- HgCdSeS [R3m], (01-18) surface, ending in HgCdSeS over HgCdSeS, from the bulk band edges: HSE06 E_vac − E_VBM 5.8 eV
- Ba2RhN2 [I4/mmm], (110) surface, ending in Ba2RhN2 over Ba2RhN2: r2SCAN surface energy γ 0.4 J/m²
- Mg2GeSe4 [Pnma], F on Se's site, site 8d at 0.17 0.52 0.25: r2SCAN with HSE06 band edges transition level ε(+/0) measured from the VBM 1.32 eV, transition level ε(+/0) measured down from the CBM 1.11 eV, transition level ε(0/-) measured from the VBM 1.38 eV, transition level ε(0/-) measured down from the CBM 1.05 eV
- Sr3InRhO6 [R-3c], Sn on In's site, in the growth that favours it most: r2SCAN with HSE06 band edges E_form at the VBM (q = +1) -1.19 eV, E_form at the VBM (q = 0) 1.10 eV, E_form at the VBM (q = -1) 4.13 eV